Calculated properties

triclinic K2Mg2CuAgSe4 (P-1, #2); DFT-PBEsol (remark: doubtful); harmonic average of the effective mass of holes over crystal directions 0.940 m0
SnSiS3 (R3c); r2SCAN+rVV10 (remark: doubtful); harmonic average of the effective mass of holes over crystal directions 0.358 m0
NaLi4NBr2 (R-3m); DFT-PBEsol; harmonic average of the effective mass of holes over crystal directions 1.032 m0; arithmetic mean of the Voigt and Reuss shear moduli 20.87 GPa; aggregate Young's modulus Y (VRH) 51.94 GPa; C11 61.88 GPa; C12 24.36 GPa
Ni2PtF8 (C2/m); LDA+U (remark: not the ground state; doubtful); harmonic average of the effective mass of holes over crystal directions 3.917 m0
monoclinic BaSr2Te2S (C2/c, #15); DFT-PBEsol; harmonic average of the effective mass of holes over crystal directions 0.390 m0; arithmetic mean of the Voigt and Reuss shear moduli 22.66 GPa; aggregate Young's modulus Y (VRH) 56.71 GPa; frequency of the highest optical mode at Γ in the computed cell 209.4 cm-1; ΔH_mix relative to BaSr2S3 (C2/c) and BaSr2Te3 (C2/c) 41.31 meV/atom; Hill-averaged Poisson ratio 0.251
MgCdTi2N4 (Pc); DFT-PBEsol; harmonic average of the effective mass of holes over crystal directions 1.016 m0
In2Al2GaP4As (Imm2); DFT-PBEsol; harmonic average of the effective mass of holes over crystal directions 0.329 m0; ΔH_mix relative to In2Al3P4As (Imm2) and In2Ga3P4As (Imm2) -3.336 meV/atom
monoclinic Bi5SbS4Te5 (Cm, #8); HISS+SOC (remark: doubtful: the gap is so narrow that the bands may be inverted); harmonic average of the effective mass of holes over crystal directions 0.230 m0